DFT results

Within r²SCAN, LaYNi4Ga2 [P-6m2, hexagonal] (biaxial ε∥ = +3.6%, (0001) plane) is found to have a volume of 17.9 Å³ per atom. Pd8Al [I4/mmm] was studied in r²SCAN, where its reflectance at 589 nm equals 67.56 %, its refractive index at 589 nm equals 2.190, its extinction coefficient at 589 nm equals 4.103, its refractive index at 193 nm equals 1.022 and its extinction coefficient at 193 nm equals 1.605. Pt3AuCd4 [P4/mmm] was studied in GGA-PBEsol, where its formation energy equals -0.27 eV per atom. NbSn3S5Se3 [Cm, monoclinic] (at 0.5 GPa) was studied in GGA-PBEsol, where its volume equals 23.6 Å³ per atom.